Simulation summary

TaRbCs2O8 (No. 121), nitrogen dopant on an oxygen site (7-fold site), substituted fraction x = 1/16 | SevenNet-0+D3(BJ) (machine-learned potential) | ΔE_sub 2.66 eV
NiPdSi2 (No. 4) | PBE | N(E) within ~0.2 eV of EF 0.309 states/eV per atom
Sn2SSe (No. 26), nanosheet, 1-layer | r2SCAN | electron affinity 3.16 eV
HfTiAs2Br2 (Pm), sheet, 2 layers | HSEsol (remark: doubtful) | electron affinity 3.61 eV
CoMn (Pm-3m), (110) surface, 9.9 Å film | PBE (remark: doubtful: it includes the strain energy of another functional's geometry) | E_surf 2.49 J m-2
MgMnGe, (001) film, about 13 Å thick, with Cd for the outermost Mg | PBEsol | magnetization M 0.66 Bohr magnetons per atom
PbSiGe2(11-20) slab (No. 160), film 8.5 angstroms in thickness | PBE (remark: doubtful) | N(E) within ~0.2 eV of EF 0.237 states/eV per atom
TaGe2 (tantalum digermanide) (No. 70), (001) facet, film 6.7 angstroms in thickness | PET-MAD-S 1.6 (machine-learned potential) | E_surf 1.66 J m-2
Janus PtSSe, nanosheet, 2-layer | LDA (remark: doubtful) | E_vac − E_VBM 5.63 eV
SnPbSe2Te (No. 160), antimony dopant on a tellurium site, substituted fraction x = 1/7 | optB88-vdW (remark: doubtful: it includes the strain energy of another functional's geometry) | ΔE_sub 0.77 eV
Al4CoRu(11-20) slab (No. 166), film 4.1 angstroms in thickness | PBE | mean NN distance 2.370 Å | extent of the slab's atomic coordinates along the surface normal 2.307 Å | smallest interatomic separation 2.338 Å
Zn2Cd2S3Se (No. 156), neutral vacancy on the sulfur sublattice (site 2 of 3), pure-element reservoirs, 32-atom supercell | PET-OMAD-S (machine-learned potential) | E_form 2.56 eV
CaCO(100) slab (No. 107), film 7.2 angstroms in thickness | MACE-MPA-0 (machine-learned potential) | E_surf 0.88 J m-2
Cu3Sn (P63/mmc), Cd substituting for Sn, 1 in 6 | PET-OMat-S (machine-learned potential) | ΔE_sub 0.14 eV
NbTi6N7 (No. 166), carbon dopant on a nitrogen site (site 1 of 4), with 4.76% carbon | r2SCAN | N(E) within ~0.4 eV of EF 0.408 states/eV per atom
MoHfCN (No. 156) | SCAN | N(E) within ~0.4 eV of EF 0.349 states/eV per atom
Al3As2Sb (No. 8), germanium dopant on an aluminum site (next to 3 As and 1 Sb), substituted fraction x = 1/15 | LDA (remark: doubtful: it includes the strain energy of another functional's geometry) | ΔE_sub 1.62 eV
Al3InAs4 (No. 8) | PET-OMAD-S (machine-learned potential) | average volume per atom 24.1 Å3/atom
Ga5InTe6 (No. 8), nanosheet, 2-layer | LDA | electron affinity 4.26 eV
NiCoSi4(101) slab (No. 123), film 6.2 angstroms in thickness | PBE (remark: doubtful) | N(E) within ~0.2 eV of EF 0.224 states/eV per atom
BaLi4Se2I2 (No. 123), bismuth dopant on a selenium site, substituted fraction x = 1/8 | PBE+D4 (remark: doubtful: it includes the strain energy of another functional's geometry) | ΔE_sub 3.43 eV
SiGe2N4 (P21/m), (010) surface, 7.6 Å film | PBEsol | E_surf 2.36 J m-2
TaNbRu6 (C2/m), neutral Ta vacancy, 32-atom cell | LDA | N(E) within ~0.4 eV of EF 1.099 states/eV per atom
SnGeSi2O8 (No. 143) | rigid-ion Morse (force field) | maximum phonon frequency at Γ (simulation cell) 1070 cm⁻¹